According to HSE06 with spin-orbit coupling, Cu2InGaTe4 [I-4] has a linear spin-splitting coefficient at the conduction band minimum (HSE06) of 0.13 eV Å, a Rashba character of the spin texture around the conduction band minimum in HSE06 of 0.00 %, a uniaxial spin fraction at the CB edge (HSE06) of 50 %, an overall weight of one spin axis in the CB-edge spin texture with the HSE06 hybrid functional of 50 %, a HSE06 VBM valley splitting of 0.000 meV and a direct–fundamental bandgap difference ΔE_g in HSE06 with SOC of 0.00 eV. At the HSE06 with spin-orbit coupling level, tetragonal Cd4BeTe5 [I-4, no. 82] shows a linear spin-splitting coefficient at the conduction band minimum (HSE06) of 0.02 eV Å, a Rashba character of the spin texture around the conduction band minimum in HSE06 of 0.00 %, a HSE06 VBM valley splitting of 0.000 meV and a direct–fundamental bandgap difference ΔE_g in HSE06 with SOC of 0.00 eV. According to HSE06 with spin-orbit coupling, tetragonal Be2SnSiAs4 [I-4, no. 82] has a linear spin-splitting coefficient at the conduction band minimum (HSE06) of 0.09 eV Å, a Rashba character of the spin texture around the conduction band minimum in HSE06 of 0.00 %, a uniaxial spin fraction at the CB edge (HSE06) of 50 %, an overall weight of one spin axis in the CB-edge spin texture with the HSE06 hybrid functional of 50 %, a HSE06 VBM valley splitting of 0.000 meV and a direct–fundamental bandgap difference ΔE_g in HSE06 with SOC of 0.38 eV.